* Ti₃VO₈ [P4̄m2, #115], at 5 GPa: RPBE magnetic moment 0.08 μ_B/atom
* ordered In₀.₅Ga₀.₅Sb₀.₂₅As₀.₇₅ [R3m, #160]: GGA-PBE volume per atom 28.4 Å³/atom
* Ba₂AuGaF₈ [P4mm, #99]: PBE+D3(BJ) a-axis length 4.189 Å, lattice parameter c 11.25 Å, mass density 5.833 g/cc, average nearest-neighbor distance 2.275 Å
* MgGeN₂ (magnesium germanium nitride) [P3m1, #156]: PET-OMat-S+D3(BJ) (machine-learned potential) Hill-averaged shear modulus GH 73.14 GPa, Hill-averaged Young's modulus 185.4 GPa, elastic tensor component C11 240.4 GPa, elastic tensor component C12 93.13 GPa, elastic tensor component C13 58.61 GPa, elastic tensor component C33 295.1 GPa
* ordered AlAs₀.₅Sb₀.₅ [P4̄m2, #115]: r2SCAN meta-GGA (remark: doubtful) direction-averaged optical dielectric constant 9.403, long-wavelength refractive index n∞ averaged over polarisation directions 3.067
* hexagonal MnPtGa [P63/mmc], spins ferromagnetic: GGA-PBEsol density of electronic states g(E) within roughly 0.4 eV on either side of the Fermi level 0.547 states/eV per atom, spin polarisation of the electronic states near the Fermi level -28.41 %, max. atomic spin moment ms 3.646 Bohr magnetons
* Co₃PtNi₄Si₄ [Pm, #6], +2.4% shear strain between [010] and [100]: GGA-PBE density of electronic states g(E) within roughly 0.4 eV on either side of the Fermi level 0.625 states/eV per atom, strain energy Es 2.078 meV atom⁻¹, shear stress σs 2.450 GPa
* Fe2CoNiB2 [Fmm2], +0.75% biaxial strain in the (001) plane: RPBE magnetic moment 0.74 μ_B/atom